DFT results

ZnMg3SeTe3 in Cm, (100) in-plane biaxial strain of -0.75%
functional: r2SCAN
remark: without LO-TO splitting
highest zone-center phonon frequency: 293 cm⁻¹

GaVF6 in R-3, (0001) in-plane biaxial strain of +0.75%
functional: PBEsol+U+SOC
largest spin moment on one atom: 1.884 μB
largest orbital moment on one atom, in size: 0.047 μB